{"compound": "clean NiSi(010) (Pnma setting, b the shortest axis)", "system": "surface Ni atom (bonded to 5 Si, and to I of the adsorbate; 0.1 Å above the adsorbate-free surface's top heavy atom) beside reacted TiI4 (split into I2Ti (on Ni and Si), I (on Si) and I (on Ni)), at a coverage of 0.89/nm²", "method": "PBEsol ΔSCF on r2SCAN+rVV10 geometries", "remark": "its lab check passed, but had no case like this; the thin slab distorts; the surface is metastable, as it has a lower form; other products may be lower", "Ni 2p3/2 CLS relative to the substrate component [eV]": -0.85}